Q: What does GGA-PBEsol give for cubic double perovskite PIN?
A: The energy of formation is -1.84 eV per atom.